Calculated properties

According to rev-vdW-DF2, the surface dissociation step H<sub>2</sub>O<sub>2</sub>(ad) → 2 OH(ad) on platinum(111) has an O–O separation in the transition state of the bond undergoing scission of 1.57 Å, a ν‡ (magnitude of the imaginary frequency, fixed slab) of 317 1/cm, a net Bader charge of the adsorbate at the transition state of 0.03 e and a ZPVE correction to the forward barrier height of -0.03 eV.